Simulation summary

crystal & symmetry & system & theory & result \\
\hline
monoclinic Sr$_4$Pt & P2/m, #10 & - & r2SCAN meta-GGA & volume per atom 46.3 Å3/atom \\
tetragonal In$_3$P$_2$Sb & I$\bar{4}$m2, #119 & - & DFT (PBEsol) & bulk modulus K 56 GPa \\
cubic Mg$_2$Rh$_6$C & Fm$\bar{3}$m, #225 & - & DFT (PBEsol) & enthalpy of formation -0.27 eV atom⁻¹ \\
rhombohedral CdAlPSe & R3m, #160 & in the CdAlAsSe lattice & HSE06 hybrid DFT & calculated E$_g$ (direct) 2.114 eV \\
cubic TiFeIrZn & F$\bar{4}$3m, #216 & - & MS-B86bl & enthalpy of formation -0.41 eV atom⁻¹ \\
Sn5GeSi4C2 & Cm & +1% biaxial strain in the (001) plane & DFT (PBEsol) & calculated band-gap energy 0.00 eV \\
hexagonal SrAg$_2$Sn$_3$ & P6/mmm, #191 & - & DFT (PBEsol) & C33 120.6 GPa; C44 9.07 GPa; VRH Poisson's ratio 0.405; longitudinal sound speed in the polycrystalline material 3.164 km s⁻¹; polycrystalline shear wave velocity 1.265 km s⁻¹; Debye temperature Θ$_D$ from the average sound velocity 144.6 K \\
AuAlTe2 & I-42d & - & DFT (PBEsol) & calculated E$_g$ (direct) 0.247 eV \\